DFT results

Task: estimate the r²SCANh result for Zn$_{2}$SiS$_{4}$ (space group No. 82).
Answer: calculated least direct gap 4.01 eV, density 3.40 g/cm³ and energy above competing phases 27 meV/atom

Q: What does HSEsol give for Mg$_{5}$Se$_{4}$S (space group No. 36)?
A: The net moment is 0.00 μB per atom.

Task: estimate the DFT (r2SCAN) result for the (131) surface of W3B2 (space group Cmmm).
Answer: surface energy 3.20 J/m²

Task: estimate the isotropic Eliashberg theory in r²SCAN result for Cu3Au-type Zr$_{3}$In.
Answer: superconducting temperature by isotropic Eliashberg theory in r2SCAN 0.5 K

Q: What does r²SCAN+U give for CuFe2V3O12 (space group P-1)?
A: The volume is 13.0 Å³ per atom.

Task: estimate the Boltzmann equation in r²SCAN+rVV10 result for Sr$_{5}$MoN$_{5}$ (space group No. 12).
Answer: share of the lattice thermal conductivity that is tunnelling between modes at 300 K by the Boltzmann equation in r2SCAN 11.75 %, ratio of the best direction's lattice thermal conductivity to the worst's at 300 K by the Boltzmann equation in r2SCAN 1.76, lattice thermal conductivity in its worst direction at 300 K by the Boltzmann equation in r2SCAN 1.48 W/(m K), mean width of the phonons, as a share of their frequency, at 300 K by the Boltzmann equation in r2SCAN 3.33 % and mean lattice thermal conductivity in r2SCAN with dispersion forces at 300 K 2.19 W/(m K)

Q: What does r²SCAN+rVV10 give for the (10-10) surface of NbBe2 (space group P63/mmc)?
A: The surface energy is 2.73 J/m².

Q: What does r²SCAN+D4 give for the (12-31) facet of cadmium diarsenide (space group No. 164) (remark: perhaps lowered by a distortion)?
A: The surface energy is 0.38 J/m².

Task: estimate the Meep, on r²SCAN result for ScC (space group I4/mmm).
Answer: contrast of the mask's dense lines 95.4 % and mask's difference in best focus between two pitches 7.9 nm

Task: estimate the r²SCAN+rVV10 result for barium monosilicide (space group No. 63).
Answer: density 4.42 g/cm³, energy above competing phases -27 meV/atom, cohesive energy 4.08 eV/atom and states at Fermi level 0.25 per eV per atom
Experimentally, it has a density of 4.433 g/cm³ (X-ray).

Task: estimate the DFT (r2SCAN) result for the (331) facet of L21 Co$_{2}$MnSb.
Answer: work function 4.23 eV

Q: What does r²SCANh give for TbSnO$_{3}$Cl (space group No. 12)?
A: The electronic permittivity is 3.51, the lowest optical vibration at Γ is 80 cm⁻¹ and the highest vibration at Γ, with the longitudinal shift is 734 cm⁻¹.

Task: estimate the r²SCAN+rVV10 result for the (001) facet of Ba$_{3}$TaSb$_{3}$O (space group No. 62).
Answer: ionization potential 3.56 eV

Q: What does hybrid DFT (HSE06) give for Al5As3Se3 (space group Cm)?
A: The volume is 24.1 Å³ per atom.

Task: estimate the DFT (r2SCAN) result for the (10-10) surface of Nb3O (space group R-3c).
Answer: surface energy 2.11 J/m²

Q: What does DFT (r2SCAN) give for Sc$_{2}$MgIr$_{3}$ (space group No. 65)?
A: The energy of formation is -0.90 eV per atom.

Task: estimate the r²SCAN+rVV10 with independent particles and HSE06's gap, where absorption reaches 1 per μm result for wurtz-stannite copper zinc silicon sulfide (gap: HSE06, wavelength: 1550, thickness: 500).
Answer: photon energy at which absorption reaches 1 per μm 2.99 eV

Task: estimate the r²SCAN+rVV10 result for 1T-platinum ditelluride.
Answer: bulk modulus 57 GPa

Task: estimate the DFT (r2SCAN) result for Mg$_{3}$Hg$_{2}$Se$_{5}$ (space group No. 119).
Answer: electronic permittivity by r2SCAN 6.31

Task: estimate the DFT (r2SCAN) result for RaSi$_{6}$N$_{8}$ (space group No. 44).
Answer: volume 12.1 Å³ per atom

Q: What does r²SCAN+U give for Ra$_{4}$Ag$_{2}$O$_{7}$ (space group No. 14)?
A: The shear modulus is 36 GPa and the Young's modulus is 93 GPa.

Task: estimate the DFT (r2SCAN) result for YPS (space group Pnma).
Answer: energy of formation -1.80 eV per atom

Q: What does strained cells' stresses (r²SCAN) give for AgInS2 (space group P-4m2)?
A: The longitudinal modulus, as AMSET was given it is 80 GPa.

Q: What does DFT (r2SCAN) give for Ti2NbO6 (space group P-31m)?
A: The largest atomic moment is 0.25 μB, the magnetisation is 0.12 T, the size of the spin polarisation at Fermi level is 91 % and the lead of parallel spins over the best other order is 10 meV per magnetic atom.

Task: estimate the DFT (r2SCAN) result for the (410) facet of CaAgAs (space group No. 62).
Answer: surface energy 0.73 J/m²

Q: What does PBEsol against the same mixture relaxed again give for Hf$_{2}$Ta$_{2}$C$_{3}$ (space group No. 12) (compare: mixture)?
A: The energy in PBEsol above the mixture of its competing phases is 13 meV per atom.

Q: What does r²SCAN, for one domain at 0 K give for calcium zirconate (space group No. 161)?
A: The size of the longitudinal piezoelectric coefficient d along c is 12.0 pC/N.

Q: What does r²SCAN+rVV10 give for TiW$_{2}$O$_{8}$ (space group No. 12)?
A: The volume is 13.3 Å³ per atom.

Q: What does r²SCAN+rVV10 give for NbW3 (space group Fm-3m)?
A: The net moment is 0.00 μB per atom.

Q: What does r²SCAN+rVV10 give for the (110) surface of Cd2SnSiAs4 (space group I-4)?
A: The surface energy is 0.73 J/m².

Q: What does hybrid DFT (HSE06) give for lithium zinc germanate (space group No. 7)?
A: The energy of formation is -1.95 eV per atom.

Task: estimate the r²SCAN+rVV10 result for Sb2AsS2 (space group C2/m).
Answer: strongest infrared line 109 cm⁻¹, strength of the strongest infrared line 988 km/mol per formula unit, strength per volume of all the infrared lines 23.40 km/mol per Å³, share of the strongest infrared line in the strength of all 34 % and highest vibration at Γ, without the longitudinal shift 327 cm⁻¹